DFT results

formula & system & functional & remark & H-Cl ICOHP (avg.), added H attached to 1 Cl [eV] & ⟨ICOBI⟩(H–Cl), added H, CN_Cl = 1 \\
\hline
α-quartz SiO2(10-10) with 7.6 vicinal silanols per nm², after adsorbing 0.8 HCl per nm² & simulation cell with a 1.31 nm² cross-section parallel to the surface & r2SCAN+rVV10 & from a provisional projection & -7.34 & 0.78 \\